formula; symmetry; case; functional; result
ZrSi5N8; R-3m, rhombohedral; fixed GeSi5N8 cell; GFN1-xTB (tight binding); calculated lowest direct bandgap 1.321 eV
Ge3Sb4; Fd-3m, cubic; -; optB88-vdW; heat of formation 0.32 eV atom⁻¹